Compound	System	Theory	Remark	Work function Φ of the uncoated substrate [eV]
pristine Cu(111)	ordered monolayer of the carboxylic acid C19H38O2 (R-COOH → RCOO* + ½ H2, R = octadecyl), 4.55 molecules per nm², 1 per cell	optB88-vdW on rev-vdW-DF2 geometries	not checked against measurements; noisy by about 0.05 eV	5.08